Relaxed structures from a DFT study of chd adsorbed on Mo(110) precovered with 10.7 O per nm²

They can include metastable forms and reference structures, such as a clean host or a free molecule. Learned potentials proposed many of the starting structures, and made any amorphous part.

A slab (C6H8Mo64O12), relaxed in rev-vdW-DF2 with the first 32 atoms held:
90
Lattice="10.9074 0 0 -3.6358 10.2836 0 0 0 25" pbc="T T F"
Mo 0 0 6
Mo 2.727 0 6
Mo 5.454 0 6
Mo 8.181 0 6
Mo -0.909 2.571 6
Mo 1.818 2.571 6
Mo 4.545 2.571 6
Mo 7.272 2.571 6
Mo -1.818 5.142 6
Mo 0.909 5.142 6
Mo 3.636 5.142 6
Mo 6.363 5.142 6
Mo -2.727 7.713 6
Mo 0 7.713 6
Mo 2.727 7.713 6
Mo 5.454 7.713 6
Mo 0.909 1.285 8.226
Mo 3.636 1.285 8.226
Mo 6.363 1.285 8.226
Mo 9.089 1.285 8.226
Mo 0 3.856 8.226
Mo 2.727 3.856 8.226
Mo 5.454 3.856 8.226
Mo 8.181 3.856 8.226
Mo -0.909 6.427 8.226
Mo 1.818 6.427 8.226
Mo 4.545 6.427 8.226
Mo 7.272 6.427 8.226
Mo -1.818 8.998 8.226
Mo 0.909 8.998 8.226
Mo 3.636 8.998 8.226
Mo 6.363 8.998 8.226
Mo 1.843 2.548 10.466
Mo 4.595 2.535 10.475
Mo 7.332 2.528 10.474
Mo -0.895 2.562 10.451
Mo -1.804 5.129 10.471
Mo 0.93 5.135 10.47
Mo 3.675 5.114 10.481
Mo 6.413 5.106 10.474
Mo -2.709 7.701 10.465
Mo 0.004 7.71 10.475
Mo 2.74 7.695 10.47
Mo 5.484 7.696 10.466
Mo -3.634 10.282 10.47
Mo -0.892 10.27 10.465
Mo 1.835 10.274 10.471
Mo 4.558 10.273 10.451
Mo 0.998 1.335 12.636
Mo 0.165 3.9 12.605
Mo 3.649 8.827 12.605
Mo 6.345 8.897 12.636
Mo 3.751 1.223 12.698
Mo 6.516 1.17 12.748
Mo 5.674 3.7 12.691
Mo 8.34 3.749 12.749
Mo 2.891 3.809 12.71
Mo 4.644 6.288 12.711
Mo 7.369 6.339 12.698
Mo -0.814 6.427 12.705
Mo 1.92 6.354 12.736
Mo 0.94 8.909 12.705
Mo -1.839 9.013 12.751
Mo 9.166 1.231 12.878
O 1.408 2.955 13.848
O 4.955 7.97 13.848
O 5.064 0.281 13.869
O 2.239 0.382 13.879
O 4.239 2.864 13.877
O 5.984 5.332 13.877
O 3.243 5.419 13.926
O 8.694 5.415 13.87
O 0.483 5.475 13.898
O 2.27 8.002 13.898
O 7.658 8.045 13.879
O -0.491 8.059 13.908
C 7.792 0.532 14.783
C 9.363 2.757 14.784
H -0.849 3.595 14.94
H 3.6 9.88 14.94
C 9.23 0.324 14.968
C 10.041 1.472 14.968
H 0.193 1.424 15.231
H 5.994 9.625 15.233
H 6.172 1.923 15.316
H 7.511 3.819 15.318
C 7.202 1.679 15.626
C 8.085 2.93 15.627
H 7.096 1.28 16.651
H 8.425 3.162 16.653

A slab (C6H8Mo64O12), relaxed in rev-vdW-DF2 with the first 32 atoms held:
90
Lattice="10.9074 0 0 -3.6358 10.2836 0 0 0 25" pbc="T T F"
Mo 0 0 6
Mo 2.727 0 6
Mo 5.454 0 6
Mo 8.181 0 6
Mo -0.909 2.571 6
Mo 1.818 2.571 6
Mo 4.545 2.571 6
Mo 7.272 2.571 6
Mo -1.818 5.142 6
Mo 0.909 5.142 6
Mo 3.636 5.142 6
Mo 6.363 5.142 6
Mo -2.727 7.713 6
Mo 0 7.713 6
Mo 2.727 7.713 6
Mo 5.454 7.713 6
Mo 0.909 1.285 8.226
Mo 3.636 1.285 8.226
Mo 6.363 1.285 8.226
Mo 9.089 1.285 8.226
Mo 0 3.856 8.226
Mo 2.727 3.856 8.226
Mo 5.454 3.856 8.226
Mo 8.181 3.856 8.226
Mo -0.909 6.427 8.226
Mo 1.818 6.427 8.226
Mo 4.545 6.427 8.226
Mo 7.272 6.427 8.226
Mo -1.818 8.998 8.226
Mo 0.909 8.998 8.226
Mo 3.636 8.998 8.226
Mo 6.363 8.998 8.226
Mo 0.003 0.007 10.443
Mo 8.196 0.013 10.447
Mo 0.862 5.132 10.439
Mo 1.815 2.576 10.469
Mo 4.548 2.569 10.474
Mo 7.257 2.591 10.451
Mo 9.978 2.576 10.456
Mo 3.603 5.163 10.478
Mo 6.326 5.165 10.47
Mo 9.028 5.168 10.46
Mo -0.043 7.741 10.51
Mo 5.434 7.732 10.46
Mo 2.675 7.762 10.479
Mo 8.133 7.753 10.472
Mo -0.898 10.277 10.456
Mo 1.806 10.273 10.502
Mo 0.929 1.407 12.604
Mo 9.146 1.403 12.633
Mo 4.267 6.463 12.577
Mo 3.755 9.14 12.64
Mo 3.667 1.332 12.67
Mo 6.42 1.378 12.719
Mo -0.122 3.94 12.694
Mo 2.645 3.885 12.741
Mo 5.351 3.917 12.714
Mo 8.072 3.946 12.695
Mo 1.504 6.295 12.655
Mo -1.198 6.504 12.7
Mo 7.083 6.541 12.735
Mo -1.879 9.092 12.69
Mo 6.383 9.079 12.881
Mo 1.153 8.866 13.071
O 2.83 7.576 13.67
O -0.361 9.894 13.787
O 2.321 2.205 13.874
O -0.368 2.273 13.858
O 5.064 2.27 13.894
O 7.843 2.277 13.893
O 1.296 4.748 13.947
O -1.444 4.888 13.897
O 4.029 4.884 13.885
O 6.753 4.899 13.873
O 0.234 7.299 13.918
O 2.514 10.054 13.956
C 6.106 7.514 14.754
C -3.231 9.731 14.838
H 5.398 6.679 14.882
C 5.42 8.805 14.913
H 0.982 0.372 14.975
C 6.248 9.947 14.995
H 9.477 0.647 15.239
H -1.649 8.262 15.244
H 4.36 8.859 15.18
H 7.865 6.412 15.471
C -2.64 8.555 15.628
C 7.326 7.348 15.682
H -2.443 8.936 16.647
H 6.921 7.228 16.703

A slab (C6H8Mo64O12), relaxed in rev-vdW-DF2 with the first 32 atoms held:
90
Lattice="10.9074 0 0 -3.6358 10.2836 0 0 0 25" pbc="T T F"
Mo 0 0 6
Mo 2.727 0 6
Mo 5.454 0 6
Mo 8.181 0 6
Mo -0.909 2.571 6
Mo 1.818 2.571 6
Mo 4.545 2.571 6
Mo 7.272 2.571 6
Mo -1.818 5.142 6
Mo 0.909 5.142 6
Mo 3.636 5.142 6
Mo 6.363 5.142 6
Mo -2.727 7.713 6
Mo 0 7.713 6
Mo 2.727 7.713 6
Mo 5.454 7.713 6
Mo 0.909 1.285 8.226
Mo 3.636 1.285 8.226
Mo 6.363 1.285 8.226
Mo 9.089 1.285 8.226
Mo 0 3.856 8.226
Mo 2.727 3.856 8.226
Mo 5.454 3.856 8.226
Mo 8.181 3.856 8.226
Mo -0.909 6.427 8.226
Mo 1.818 6.427 8.226
Mo 4.545 6.427 8.226
Mo 7.272 6.427 8.226
Mo -1.818 8.998 8.226
Mo 0.909 8.998 8.226
Mo 3.636 8.998 8.226
Mo 6.363 8.998 8.226
Mo 3.665 5.121 10.426
Mo 4.595 2.531 10.472
Mo 7.319 2.538 10.503
Mo -0.903 2.56 10.459
Mo 1.847 2.55 10.474
Mo -1.804 5.128 10.468
Mo 0.922 5.138 10.464
Mo 6.417 5.108 10.472
Mo -2.702 7.696 10.47
Mo 0.017 7.701 10.485
Mo 2.735 7.702 10.464
Mo 5.483 7.692 10.474
Mo -3.631 10.28 10.474
Mo -0.885 10.265 10.47
Mo 1.836 10.275 10.468
Mo 4.557 10.282 10.459
Mo 2.845 3.807 12.629
Mo 0.131 3.867 12.614
Mo 4.631 6.333 12.629
Mo 3.67 8.871 12.614
Mo 3.757 1.192 12.7
Mo 0.989 1.3 12.659
Mo 5.521 3.809 12.698
Mo 1.952 6.332 12.725
Mo 7.4 6.345 12.7
Mo -0.82 6.393 12.714
Mo 0.971 8.925 12.714
Mo 6.375 8.918 12.659
Mo -1.804 8.988 12.747
Mo 6.52 1.179 12.782
Mo 8.334 3.744 12.782
Mo 9.231 1.186 12.905
O 1.433 2.958 13.817
O 4.96 7.946 13.817
O 5.055 0.29 13.908
O 2.249 0.358 13.887
O 4.107 2.905 13.859
O 6.828 2.884 13.855
O 5.902 5.444 13.859
O 8.683 5.421 13.908
O 0.533 5.45 13.882
O -0.453 8.033 13.896
O 2.311 7.964 13.882
O 7.684 8.045 13.887
C 9.431 0.172 14.899
C 7.987 0.41 14.89
C 10.253 1.334 14.9
C 9.549 2.617 14.89
H -0.669 3.467 14.984
H 3.779 9.76 14.985
H 0.412 1.263 15.136
H 6.217 9.474 15.136
H 6.483 1.692 15.835
H 7.838 3.608 15.832
C 7.545 1.437 15.941
C 8.432 2.693 15.94
H 7.641 0.909 16.908
H 8.962 2.779 16.907

A slab (C6H8Mo64O12), relaxed in rev-vdW-DF2 with the first 32 atoms held:
90
Lattice="10.9074 0 0 -3.6358 10.2836 0 0 0 25" pbc="T T F"
Mo 0 0 6
Mo 2.727 0 6
Mo 5.454 0 6
Mo 8.181 0 6
Mo -0.909 2.571 6
Mo 1.818 2.571 6
Mo 4.545 2.571 6
Mo 7.272 2.571 6
Mo -1.818 5.142 6
Mo 0.909 5.142 6
Mo 3.636 5.142 6
Mo 6.363 5.142 6
Mo -2.727 7.713 6
Mo 0 7.713 6
Mo 2.727 7.713 6
Mo 5.454 7.713 6
Mo 0.909 1.285 8.226
Mo 3.636 1.285 8.226
Mo 6.363 1.285 8.226
Mo 9.089 1.285 8.226
Mo 0 3.856 8.226
Mo 2.727 3.856 8.226
Mo 5.454 3.856 8.226
Mo 8.181 3.856 8.226
Mo -0.909 6.427 8.226
Mo 1.818 6.427 8.226
Mo 4.545 6.427 8.226
Mo 7.272 6.427 8.226
Mo -1.818 8.998 8.226
Mo 0.909 8.998 8.226
Mo 3.636 8.998 8.226
Mo 6.363 8.998 8.226
Mo -1.802 5.131 10.449
Mo 2.733 0 10.473
Mo -0.912 2.576 10.479
Mo 1.827 2.559 10.469
Mo 4.556 2.559 10.459
Mo 7.298 2.565 10.463
Mo 0.936 5.116 10.47
Mo 3.683 5.104 10.474
Mo 6.43 5.097 10.474
Mo -2.711 7.713 10.452
Mo 0.021 7.704 10.473
Mo 2.767 7.683 10.475
Mo 5.5 7.678 10.472
Mo -3.62 10.271 10.462
Mo 1.834 10.267 10.474
Mo 4.573 10.269 10.463
Mo 6.376 1.127 12.613
Mo 9.063 1.177 12.633
Mo -0.759 6.461 12.607
Mo 3.667 1.198 12.711
Mo 0.894 1.282 12.736
Mo 5.563 3.713 12.682
Mo 2.816 3.785 12.701
Mo 0.036 3.882 12.688
Mo 4.737 6.29 12.705
Mo 7.423 6.304 12.711
Mo 1.973 6.373 12.702
Mo 1.006 8.926 12.73
Mo 3.724 8.851 12.705
Mo 6.459 8.912 12.698
Mo -1.738 8.983 12.705
Mo 8.253 3.785 12.964
O 7.673 0.237 13.841
O 0.495 5.528 13.84
O 2.236 0.333 13.903
O 5.002 0.297 13.895
O 10.378 0.335 13.878
O 1.33 2.941 13.881
O 4.161 2.866 13.873
O 3.313 5.428 13.873
O 5.067 7.901 13.88
O -0.432 8.034 13.89
O 2.321 7.987 13.919
O 7.779 7.978 13.864
C 7.657 5.222 14.812
H 6.817 5.96 14.806
C 7.113 3.874 14.921
C 8.09 2.849 15.092
C 9.449 3.266 15.135
H 6.043 3.688 15.102
H 7.801 1.806 15.219
H -0.726 2.457 15.199
H -1.642 6.543 15.43
H -0.102 4.834 15.776
C 8.77 5.624 15.772
C -1.124 4.489 15.966
H 8.292 5.881 16.735
H -1.144 4.134 17.013

A slab (C6H8Mo64O12), relaxed in rev-vdW-DF2 with the first 32 atoms held:
90
Lattice="10.9074 0 0 -3.6358 10.2836 0 0 0 25" pbc="T T F"
Mo 0 0 6
Mo 2.727 0 6
Mo 5.454 0 6
Mo 8.181 0 6
Mo -0.909 2.571 6
Mo 1.818 2.571 6
Mo 4.545 2.571 6
Mo 7.272 2.571 6
Mo -1.818 5.142 6
Mo 0.909 5.142 6
Mo 3.636 5.142 6
Mo 6.363 5.142 6
Mo -2.727 7.713 6
Mo 0 7.713 6
Mo 2.727 7.713 6
Mo 5.454 7.713 6
Mo 0.909 1.285 8.226
Mo 3.636 1.285 8.226
Mo 6.363 1.285 8.226
Mo 9.089 1.285 8.226
Mo 0 3.856 8.226
Mo 2.727 3.856 8.226
Mo 5.454 3.856 8.226
Mo 8.181 3.856 8.226
Mo -0.909 6.427 8.226
Mo 1.818 6.427 8.226
Mo 4.545 6.427 8.226
Mo 7.272 6.427 8.226
Mo -1.818 8.998 8.226
Mo 0.909 8.998 8.226
Mo 3.636 8.998 8.226
Mo 6.363 8.998 8.226
Mo 3.667 5.13 10.449
Mo 6.416 5.11 10.449
Mo 4.59 2.536 10.487
Mo 7.331 2.527 10.492
Mo -0.905 2.565 10.467
Mo 1.839 2.551 10.462
Mo -1.796 5.126 10.459
Mo 0.924 5.136 10.472
Mo -2.709 7.695 10.477
Mo 0.008 7.708 10.483
Mo 2.747 7.702 10.478
Mo 5.483 7.695 10.456
Mo -3.63 10.28 10.465
Mo -0.889 10.27 10.473
Mo 1.839 10.27 10.476
Mo 4.563 10.277 10.456
Mo 5.56 3.76 12.615
Mo 0.136 3.89 12.622
Mo 7.372 6.344 12.641
Mo 3.673 8.844 12.62
Mo 3.754 1.214 12.708
Mo 0.994 1.33 12.652
Mo 2.854 3.818 12.694
Mo 4.682 6.253 12.711
Mo -0.809 6.419 12.711
Mo 1.917 6.353 12.726
Mo 0.968 8.924 12.725
Mo 6.359 8.914 12.653
Mo -1.809 9.019 12.748
Mo 6.525 1.111 12.778
Mo 8.283 3.777 12.783
Mo 9.233 1.19 12.895
O 4.181 2.892 13.85
O 6.81 2.88 13.837
O 1.412 2.957 13.846
O 4.998 7.9 13.832
O 7.677 8.011 13.845
O 5.047 0.286 13.919
O 2.249 0.381 13.891
O 3.277 5.427 13.908
O 8.622 5.443 13.89
O 0.485 5.477 13.905
O 2.31 7.996 13.893
O -0.468 8.063 13.906
C 9.431 0.171 14.886
C 7.984 0.401 14.877
C 10.247 1.337 14.899
C 9.535 2.615 14.884
H -0.687 3.47 14.982
H 3.785 9.744 14.975
H 0.405 1.272 15.138
H 6.222 9.476 15.13
H 6.472 1.671 15.822
H 7.818 3.597 15.828
C 7.534 1.424 15.93
C 8.414 2.683 15.933
H 7.632 0.895 16.897
H 8.941 2.769 16.901

A slab (Mo64O12), relaxed in rev-vdW-DF2 with the first 32 atoms held:
76
Lattice="10.9074 0 0 -3.6358 10.2836 0 0 0 25" pbc="T T F"
Mo 0 0 6
Mo 2.727 0 6
Mo 5.454 0 6
Mo 8.181 0 6
Mo -0.909 2.571 6
Mo 1.818 2.571 6
Mo 4.545 2.571 6
Mo 7.272 2.571 6
Mo -1.818 5.142 6
Mo 0.909 5.142 6
Mo 3.636 5.142 6
Mo 6.363 5.142 6
Mo -2.727 7.713 6
Mo 0 7.713 6
Mo 2.727 7.713 6
Mo 5.454 7.713 6
Mo 0.909 1.285 8.226
Mo 3.636 1.285 8.226
Mo 6.363 1.285 8.226
Mo 9.089 1.285 8.226
Mo 0 3.856 8.226
Mo 2.727 3.856 8.226
Mo 5.454 3.856 8.226
Mo 8.181 3.856 8.226
Mo -0.909 6.427 8.226
Mo 1.818 6.427 8.226
Mo 4.545 6.427 8.226
Mo 7.272 6.427 8.226
Mo -1.818 8.998 8.226
Mo 0.909 8.998 8.226
Mo 3.636 8.998 8.226
Mo 6.363 8.998 8.226
Mo -0.894 2.546 10.443
Mo 7.302 2.549 10.433
Mo -3.601 10.259 10.428
Mo 4.573 10.277 10.442
Mo 1.833 2.543 10.485
Mo 4.583 2.544 10.485
Mo -1.808 5.125 10.47
Mo 0.923 5.129 10.481
Mo 3.671 5.117 10.498
Mo 6.4 5.114 10.485
Mo -2.708 7.703 10.477
Mo 0.006 7.708 10.483
Mo 2.743 7.703 10.482
Mo 5.485 7.707 10.485
Mo -0.893 10.269 10.477
Mo 1.837 10.28 10.47
Mo 9.137 1.252 12.55
Mo 3.725 1.211 12.726
Mo 6.482 1.161 12.665
Mo 0.933 1.315 12.684
Mo 5.64 3.724 12.721
Mo 2.87 3.805 12.724
Mo 8.337 3.785 12.666
Mo 0.12 3.875 12.652
Mo 4.641 6.309 12.724
Mo -0.822 6.422 12.725
Mo 1.912 6.36 12.744
Mo 7.371 6.367 12.726
Mo 0.943 8.918 12.725
Mo 3.658 8.878 12.652
Mo 6.343 8.966 12.684
Mo -1.838 9.012 12.76
O 5.125 0.31 13.87
O 2.227 0.386 13.886
O 1.375 2.928 13.864
O 4.22 2.858 13.881
O 8.687 5.348 13.87
O 3.233 5.426 13.926
O 5.984 5.352 13.88
O 0.483 5.454 13.897
O 2.29 8.009 13.897
O 4.97 8.011 13.864
O -0.487 8.057 13.92
O 7.65 8.054 13.886
